First-principles data

According to r²SCAN, the fcc Cu Σ19(331)[1-10] STGB containing a solute In atom (solute on the Cu site 2.3 Å away from the interface plane, boundary area of 1.11 nm² per solute atom) (remark: this method missed its lab check) has a segregation energy relative to a substitutional site in bulk Cu (negative = favorable segregation) of -0.46 eV.